Simulation summary

According to BEEF-vdW, the Ta₂Nb₂CN(112̄0) surface in #156 (9.3 Å slab) has a work function of 3.8 eV.

According to r2SCAN meta-GGA, the (11-20) surface of SrGaSiH in P3m1 (6.2 Å film) has a work function of 3.9 eV.

According to HSE06 hybrid DFT, the (001) surface of Au2Ga5 in C2/c (4.9 Å film) has a work function of 4.4 eV.

According to r2SCAN meta-GGA, a (010) slab of sodium manganese oxide NaMn₃O₆ in #12 (16.9 Å slab) has a work function of 4.2 eV.

At the DFT (PBEsol) level, a (100) slab of LaCu₂GaSn intermetallic in #129 (8.7 Å slab) (remark: doubtful: the cells may differ in a second way, such as a distortion that only some of them made, so their differences needn't come from the stated change) shows a work function of 4.0 eV.

At the r2SCAN meta-GGA level, a (10-10) film of Hf2Co3Ge (about 9 Å thick (on the ordered crystal's own axes), with Cu for the outermost Co) shows a work function of 4.2 eV.

According to HSE06 hybrid DFT, a (112̄0) slab of tantalum niobium tungsten carbide TaNb₂WC₄ in #160 (6.3 Å slab) has a work function of 4.1 eV.

At the DFT-LDA level, a (110) slab of TiNiZnIn intermetallic in #216 (6.6 Å slab) shows a work function of 4.7 eV.

According to DFT (PBEsol), a (001) slab of scandium iridium oxide Sc₂IrO₆ in #136 (18.7 Å slab) has a work function of 3.8 eV.

At the optB86b-vdW level, a (010) slab of Ti₂NbAl₃ intermetallic in #65 (11.9 Å slab) shows a work function of 4.1 eV.

At the HSE06 hybrid DFT level, a (010)-cut slab of Ca₆Pd₅Ag intermetallic (t_film ≈ 15 Å, surface ∥ parent {110}_cubic) shows a work function of 2.8 eV.

At the DFT (PBEsol) level, the (001) surface of PtCu5 in P2/m (6.2 Å film) shows a work function of 5.0 eV.

At the DFT-LDA level, the (100) surface of TiV2Mn in Immm (4.4 Å film) (remark: doubtful) shows a work function of 3.8 eV.

At the DFT (PBEsol) level, a (101̄0) slab of AgCuAl₃ intermetallic in #164 (11.0 Å slab) shows a work function of 4.5 eV.

According to DFT (PBEsol), a (112̄0) slab of Sr₂NiCu intermetallic in #160 (6.2 Å slab) has a work function of 3.0 eV.

At the r2SCAN meta-GGA level, the (10-10) surface of Zr3Mn3Ge2Si in P-62m (11.3 Å film) (remark: doubtful) shows a work function of 3.5 eV.